First-principles data

compound & space group & method & result \\
\hline
NaAlSi6O(CN2)4N6 & P21 & G0W0@r²SCAN, before the exciton & one-shot GW bandgap before subtracting the exciton binding energy 7.10 eV \\
Hf3ZrTa8Sb3As & Pmm2, No. 25 & r2SCAN & volume per atom 19 Å^3/atom \\